{"compound": "Au2AlGaSe2Te2", "system": "sheet, on the lattice of In2AlGaSe2Te2", "method": "PBEsol", "N(E) within ~0.2 eV of EF [states/eV per atom]": 0.475}
{"compound": "SnReSe4", "space_group": "#10", "method": "r2SCAN+rVV10", "remark": "doubtful: the run may have ended in a false, metastable or unconverged electronic or spin state", "N(E) within ~0.2 eV of EF [states/eV per atom]": 0.413, "spin polarization ratio near the Fermi energy [%]": 18.68, "largest on-site spin moment [μB]": 1.463}
{"compound": "P2OSe2", "space_group": "#129", "system": "at the lattice parameters of As2OSe2", "method": "r2SCAN+rVV10", "remark": "doubtful", "N(E) within ~0.2 eV of EF [states/eV per atom]": 0.084}
{"compound": "ZrNb3N4", "space_group": "#166", "method": "PBE", "remark": "doubtful", "N(E) within ~0.2 eV of EF [states/eV per atom]": 0.460}
{"compound": "ZrRu2N3", "space_group": "I4/mmm", "method": "optB88-vdW", "N(E) within ~0.2 eV of EF [states/eV per atom]": 0.595, "spin polarization ratio near the Fermi energy [%]": -9.98, "largest on-site spin moment [μB]": 0.531}
{"compound": "InScMn2O6", "space_group": "#164", "system": "(0001) biaxial strain, ε = -3.6%", "method": "LAK", "remark": "doubtful", "N(E) within ~0.2 eV of EF [states/eV per atom]": 0.150, "spin polarization ratio near the Fermi energy [%]": 95.36}
{"compound": "ordered In0.5Ga0.5", "space_group": "#166", "method": "revPBE", "remark": "doubtful", "N(E) within ~0.2 eV of EF [states/eV per atom]": 0.394}
{"compound": "ordered VSi0.5Ge0.5", "space_group": "#47", "method": "r²SCAN", "N(E) within ~0.2 eV of EF [states/eV per atom]": 0.675}